DFT results

HfO2 in Pca21, La on Hf's site next to Ta on Hf's site, charge -3, spin 1/2, about C1 symmetry, nucleus: O with 1 Ta at 2.05 Å, 2 Hf at 2.07 Å and 1 La at 2.57 Å, 2.05 Å from the atom with the most spin by r²SCAN on HSE06 geometries (remark: the electron may be partly the host's own) -> net spin on the atom (in its Voronoi cell) 0.049 electrons